The reaction C4H11O3Si* + H* → Si(nBu)(OH)3 at a full inhibitor layer of butyltrihydroxysilane (bound by Si(nBu)(OH)3 + H* → SiC4H11O2* + H2O; 2.8 per nm²) on OH-terminated amorphous SiO$_2$ (4.1 OH nm⁻²) (1.45 nm² of surface per supercell) was studied in transition-state theory on r²SCAN+rVV10 (remark: this method missed its lab check on layers' densities and losses; one patch of a glass that a learned potential made; the slab has a lower form), where its −k$_B$ d ln k$_{des}$/d(1/T) of the gaseous product at 250 °C equals 1.30 eV, its log10 of the prefactor of desorption of the gaseous product in s⁻¹ at 250 °C equals 19.3 and its 250 °C desorption rate constant of the gaseous product, as log10(k/s⁻¹) equals 6.8.